Simulation summary

Compound & Space group & Theory & Maximum atomic magnetic moment μ$_{max}$ [μ_B] & Saturation magnetization [T] & abs(P(E$_{F}$)) [%] & Magnetic energy difference ΔE = E$_{other}$ − E$_{FM}$ (lowest-energy other order) [meV per magnetic atom] \\
\hline
YTi$_{2}$Ga$_{4}$ & No. 139 & DFT (r2SCAN) & 0.76 & 0.00 & 0.00 & -14 \\